lead zinc vanadate hydroxide (space group P212121) by r2SCAN+rVV10 → pressure derivative of the average refractive index (dn/dP) 8.39 10⁻³ per GPa, maximum stress-optic constant C 8.89 per TPa, maximum acousto-optical figure of merit n⁶p²/(ρv³) for longitudinal sound waves 11.7 10⁻¹⁵ s³/kg, maximum n⁷p²/(ρv) for Brillouin scattering 514.8 10⁻⁹ m² s/kg
RbMo2SbO8 (space group Pcca) by r2SCAN+rVV10 → pressure derivative of the average refractive index (dn/dP) 52.92 10⁻³ per GPa, maximum stress-optic constant C 70.88 per TPa, maximum acousto-optical figure of merit n⁶p²/(ρv³) for longitudinal sound waves 291.9 10⁻¹⁵ s³/kg, maximum n⁷p²/(ρv) for Brillouin scattering 3436.6 10⁻⁹ m² s/kg
lithium gallium hydride (space group Cmcm) by r2SCAN+rVV10 → pressure derivative of the average refractive index (dn/dP) 45.41 10⁻³ per GPa, maximum stress-optic constant C 10.72 per TPa, maximum acousto-optical figure of merit n⁶p²/(ρv³) for longitudinal sound waves 54.1 10⁻¹⁵ s³/kg, maximum n⁷p²/(ρv) for Brillouin scattering 683.6 10⁻⁹ m² s/kg
sodium antimonite (space group C2/c) by r2SCAN+rVV10 → pressure derivative of the average refractive index (dn/dP) 28.80 10⁻³ per GPa, maximum stress-optic constant C 62.4 per TPa, maximum acousto-optical figure of merit n⁶p²/(ρv³) for longitudinal sound waves 109.24 10⁻¹⁵ s³/kg, maximum n⁷p²/(ρv) for Brillouin scattering 1753.5 10⁻⁹ m² s/kg
rhombohedral perovskite cesium germanium chloride by r2SCAN+rVV10 → pressure derivative of the average refractive index (dn/dP) 138.65 10⁻³ per GPa, maximum stress-optic constant C 69.99 per TPa, maximum acousto-optical figure of merit n⁶p²/(ρv³) for longitudinal sound waves 391.9 10⁻¹⁵ s³/kg, maximum n⁷p²/(ρv) for Brillouin scattering 6003.7 10⁻⁹ m² s/kg
CdIn2S4 (space group Fd-3m) by r2SCAN meta-GGA → pressure derivative of the average refractive index (dn/dP) -5.80 10⁻³ per GPa, maximum stress-optic constant C 26.71 per TPa, maximum acousto-optical figure of merit n⁶p²/(ρv³) for longitudinal sound waves 7.67 10⁻¹⁵ s³/kg, maximum n⁷p²/(ρv) for Brillouin scattering 21.2 10⁻⁹ m² s/kg
Cs2NaBP2 (space group C2/m) by r2SCAN+rVV10 → pressure derivative of the average refractive index (dn/dP) 33.38 10⁻³ per GPa, maximum stress-optic constant C 80.12 per TPa, maximum acousto-optical figure of merit n⁶p²/(ρv³) for longitudinal sound waves 70.4 10⁻¹⁵ s³/kg, maximum n⁷p²/(ρv) for Brillouin scattering 1684 10⁻⁹ m² s/kg
Pb3V2O8 (space group P-1) by r2SCAN meta-GGA → pressure derivative of the average refractive index (dn/dP) 28.64 10⁻³ per GPa, maximum acousto-optical figure of merit n⁶p²/(ρv³) for longitudinal sound waves 63.39 10⁻¹⁵ s³/kg, maximum n⁷p²/(ρv) for Brillouin scattering 872.7 10⁻⁹ m² s/kg
cesium tetraiodogallate (space group I-4) by DFT (PBEsol) → pressure derivative of the average refractive index (dn/dP) 191.28 10⁻³ per GPa, maximum acousto-optical figure of merit n⁶p²/(ρv³) for longitudinal sound waves 857.93 10⁻¹⁵ s³/kg, maximum n⁷p²/(ρv) for Brillouin scattering 1841.6 10⁻⁹ m² s/kg
monoclinic potassium hexabromotellurate by r2SCAN+rVV10 → pressure derivative of the average refractive index (dn/dP) 78.49 10⁻³ per GPa, maximum stress-optic constant C 90.66 per TPa, maximum acousto-optical figure of merit n⁶p²/(ρv³) for longitudinal sound waves 264.6 10⁻¹⁵ s³/kg, maximum n⁷p²/(ρv) for Brillouin scattering 1464.7 10⁻⁹ m² s/kg
Rb2CdF4 (space group I4/mmm) by r2SCAN+rVV10 → pressure derivative of the average refractive index (dn/dP) 5.69 10⁻³ per GPa, maximum stress-optic constant C 2.72 per TPa, maximum acousto-optical figure of merit n⁶p²/(ρv³) for longitudinal sound waves 1.64 10⁻¹⁵ s³/kg, maximum n⁷p²/(ρv) for Brillouin scattering 38.1 10⁻⁹ m² s/kg
strontium bromide iodide (space group Pnma) by r2SCAN+rVV10 → pressure derivative of the average refractive index (dn/dP) 18.80 10⁻³ per GPa, maximum stress-optic constant C 8.7 per TPa, maximum acousto-optical figure of merit n⁶p²/(ρv³) for longitudinal sound waves 13.76 10⁻¹⁵ s³/kg, maximum n⁷p²/(ρv) for Brillouin scattering 244.2 10⁻⁹ m² s/kg
K2SnH6 (space group Fm-3m) by r2SCAN+rVV10 → pressure derivative of the average refractive index (dn/dP) 31.36 10⁻³ per GPa, maximum stress-optic constant C 16.9 per TPa, maximum acousto-optical figure of merit n⁶p²/(ρv³) for longitudinal sound waves 17.42 10⁻¹⁵ s³/kg, maximum n⁷p²/(ρv) for Brillouin scattering 339 10⁻⁹ m² s/kg
K2LiAlP2 (space group Ibam) by r2SCAN+rVV10 → pressure derivative of the average refractive index (dn/dP) 2.02 10⁻³ per GPa, maximum stress-optic constant C 16.91 per TPa, maximum acousto-optical figure of merit n⁶p²/(ρv³) for longitudinal sound waves 4.00 10⁻¹⁵ s³/kg, maximum n⁷p²/(ρv) for Brillouin scattering 211.1 10⁻⁹ m² s/kg
rubidium metatitanate (space group Cmce) by r2SCAN+rVV10 → pressure derivative of the average refractive index (dn/dP) 11.66 10⁻³ per GPa, maximum stress-optic constant C 5.7 per TPa, maximum acousto-optical figure of merit n⁶p²/(ρv³) for longitudinal sound waves 5.57 10⁻¹⁵ s³/kg, maximum n⁷p²/(ρv) for Brillouin scattering 138.1 10⁻⁹ m² s/kg
SnMoO4 (space group P213) by r2SCAN+rVV10 → pressure derivative of the average refractive index (dn/dP) 41.99 10⁻³ per GPa, maximum stress-optic constant C 25.44 per TPa, maximum acousto-optical figure of merit n⁶p²/(ρv³) for longitudinal sound waves 66.6 10⁻¹⁵ s³/kg, maximum n⁷p²/(ρv) for Brillouin scattering 1169.8 10⁻⁹ m² s/kg
Tl2TiO3 (space group Pnma) by r2SCAN+rVV10 → pressure derivative of the average refractive index (dn/dP) 43.64 10⁻³ per GPa, maximum stress-optic constant C 25.97 per TPa, maximum acousto-optical figure of merit n⁶p²/(ρv³) for longitudinal sound waves 112.47 10⁻¹⁵ s³/kg, maximum n⁷p²/(ρv) for Brillouin scattering 1866 10⁻⁹ m² s/kg
KAlTe2 (space group I4/mcm) by r2SCAN+rVV10 → pressure derivative of the average refractive index (dn/dP) 46.10 10⁻³ per GPa, maximum stress-optic constant C 32.09 per TPa, maximum acousto-optical figure of merit n⁶p²/(ρv³) for longitudinal sound waves 69.6 10⁻¹⁵ s³/kg, maximum n⁷p²/(ρv) for Brillouin scattering 1367.6 10⁻⁹ m² s/kg
K2PtCl6-type potassium hexahydridosilicate by r2SCAN+rVV10 → pressure derivative of the average refractive index (dn/dP) 18.70 10⁻³ per GPa, maximum stress-optic constant C 8.3 per TPa, maximum acousto-optical figure of merit n⁶p²/(ρv³) for longitudinal sound waves 5.11 10⁻¹⁵ s³/kg, maximum n⁷p²/(ρv) for Brillouin scattering 201.2 10⁻⁹ m² s/kg
Cs2GeSe3 (space group C2/m) by r2SCAN+rVV10 → pressure derivative of the average refractive index (dn/dP) 62.09 10⁻³ per GPa, maximum stress-optic constant C 46.2 per TPa, maximum acousto-optical figure of merit n⁶p²/(ρv³) for longitudinal sound waves 138.73 10⁻¹⁵ s³/kg, maximum n⁷p²/(ρv) for Brillouin scattering 1195.2 10⁻⁹ m² s/kg
potassium hydroxide (space group Cmc21) by r2SCAN+rVV10 → pressure derivative of the average refractive index (dn/dP) 8.57 10⁻³ per GPa, maximum stress-optic constant C 5.4 per TPa, maximum acousto-optical figure of merit n⁶p²/(ρv³) for longitudinal sound waves 3.09 10⁻¹⁵ s³/kg, maximum n⁷p²/(ρv) for Brillouin scattering 79.5 10⁻⁹ m² s/kg
KBrO3 (space group R3m) by r2SCAN+rVV10 → pressure derivative of the average refractive index (dn/dP) 31.27 10⁻³ per GPa, maximum stress-optic constant C 16.5 per TPa, maximum acousto-optical figure of merit n⁶p²/(ρv³) for longitudinal sound waves 39.76 10⁻¹⁵ s³/kg, maximum n⁷p²/(ρv) for Brillouin scattering 653.1 10⁻⁹ m² s/kg
zeta-V2O5 (space group C2/m) by r2SCAN+rVV10 → pressure derivative of the average refractive index (dn/dP) 16.28 10⁻³ per GPa, maximum stress-optic constant C 14.89 per TPa, maximum acousto-optical figure of merit n⁶p²/(ρv³) for longitudinal sound waves 31.6 10⁻¹⁵ s³/kg, maximum n⁷p²/(ρv) for Brillouin scattering 1070 10⁻⁹ m² s/kg
Ba2NiH6 (space group C2/m) by r2SCAN+rVV10 → pressure derivative of the average refractive index (dn/dP) 25.78 10⁻³ per GPa, maximum acousto-optical figure of merit n⁶p²/(ρv³) for longitudinal sound waves 43.95 10⁻¹⁵ s³/kg, maximum n⁷p²/(ρv) for Brillouin scattering 990.7 10⁻⁹ m² s/kg
RbInSi2S6 (space group I4/mcm) by r2SCAN meta-GGA → pressure derivative of the average refractive index (dn/dP) 102.11 10⁻³ per GPa, maximum stress-optic constant C 88.94 per TPa, maximum acousto-optical figure of merit n⁶p²/(ρv³) for longitudinal sound waves 212.57 10⁻¹⁵ s³/kg, maximum n⁷p²/(ρv) for Brillouin scattering 1478.4 10⁻⁹ m² s/kg
cesium dichloroiodide (space group R-3m) by r2SCAN+rVV10 → pressure derivative of the average refractive index (dn/dP) 49.10 10⁻³ per GPa, maximum stress-optic constant C 33.3 per TPa, maximum acousto-optical figure of merit n⁶p²/(ρv³) for longitudinal sound waves 71.12 10⁻¹⁵ s³/kg, maximum n⁷p²/(ρv) for Brillouin scattering 925.4 10⁻⁹ m² s/kg
β-lead(II) oxide (space group Pbcm) by r2SCAN meta-GGA → pressure derivative of the average refractive index (dn/dP) 115.09 10⁻³ per GPa, maximum acousto-optical figure of merit n⁶p²/(ρv³) for longitudinal sound waves 1022.11 10⁻¹⁵ s³/kg, maximum n⁷p²/(ρv) for Brillouin scattering 1755.4 10⁻⁹ m² s/kg
KMgSb (space group P4/nmm) by r2SCAN+rVV10 → pressure derivative of the average refractive index (dn/dP) -4.25 10⁻³ per GPa, maximum stress-optic constant C 30.71 per TPa, maximum acousto-optical figure of merit n⁶p²/(ρv³) for longitudinal sound waves 18.7 10⁻¹⁵ s³/kg, maximum n⁷p²/(ρv) for Brillouin scattering 71.0 10⁻⁹ m² s/kg
Na2PdSe2 (space group Cmc21) by r2SCAN meta-GGA → pressure derivative of the average refractive index (dn/dP) 20.73 10⁻³ per GPa, maximum stress-optic constant C 69.23 per TPa, maximum acousto-optical figure of merit n⁶p²/(ρv³) for longitudinal sound waves 84.39 10⁻¹⁵ s³/kg, maximum n⁷p²/(ρv) for Brillouin scattering 2254.1 10⁻⁹ m² s/kg
VO2F (space group Cc) by r2SCAN meta-GGA → pressure derivative of the average refractive index (dn/dP) 60.52 10⁻³ per GPa, maximum stress-optic constant C 80.2 per TPa, maximum acousto-optical figure of merit n⁶p²/(ρv³) for longitudinal sound waves 184.25 10⁻¹⁵ s³/kg
Cs2RbKBr4 (space group R-3m) by r2SCAN+rVV10 → pressure derivative of the average refractive index (dn/dP) 28.34 10⁻³ per GPa, maximum stress-optic constant C 25.9 per TPa, maximum acousto-optical figure of merit n⁶p²/(ρv³) for longitudinal sound waves 21.66 10⁻¹⁵ s³/kg, maximum n⁷p²/(ρv) for Brillouin scattering 199.9 10⁻⁹ m² s/kg
Ba2H3Cl (space group P-3m1) by r2SCAN+rVV10 → pressure derivative of the average refractive index (dn/dP) 16.82 10⁻³ per GPa, maximum stress-optic constant C 12.18 per TPa, maximum acousto-optical figure of merit n⁶p²/(ρv³) for longitudinal sound waves 17.63 10⁻¹⁵ s³/kg, maximum n⁷p²/(ρv) for Brillouin scattering 256 10⁻⁹ m² s/kg